DFT results

formula & symmetry & case & theory & remark & result \\
\hline
hydroxylated α-Al2O3(0001), with 15.3 bridging OH per nm² & - & Al atom (in C3H9Al, which has no bond to the surface; bonded to 3 C) of the adsorbed product of the step O-SiMe3* + Al2Me6 → O-Al2Me5* + SiMe4 (earlier: SiMe3(NMe2) binds at O-H and loses NMe2 as HNMe2), coverage 0.73 per nm² & PBEsol ΔSCF on r2SCAN+rVV10 geometries & its lab check passed, but had no case like this; the product may have lower forms & binding energy offset of the aluminum 2p3/2 photoemission peak from the substrate's own peak -0.11 eV \\
Al & Fm-3m & jump of one solute Cu atom into a neighboring Al vacancy, 2.83 Å jump with fractional vector 0, 0.5, 0.5 & r2SCAN & not checked against measurements & migration energy E$_m$ 0.61 eV \\
wurtzite BeO & P63mc & Sb on Be's site, with the pure elements as reservoirs & HSE06 & not checked against measurements & formation energy ΔE$_f$ with the Fermi level at the center of the bandgap 11.20 eV; q minimizing the formation energy E$_f$(q) at E$_F$ = E$_g$/2 above the VBM 1 e; defect formation energy at the valence band maximum (q = +3) 0.54 eV; defect formation energy at the valence band maximum (q = +2) 3.38 eV; defect formation energy at the valence band maximum (q = +1) 6.42 eV; defect formation energy at the valence band maximum (q = 0) 12.32 eV \\
ZnO, layered hexagonal, buckling suppressed by constraint, Mg dopant on 66.7% of cation sites & - & Mg$_{32}$Zn$_{16}$O$_{48}$ SQS supercell, one configuration, coherent with wurtzite (0001) at 0% biaxial strain & r2SCAN+rVV10 & not checked against measurements & energy relative to the wurtzite film 134.8 meV per formula unit \\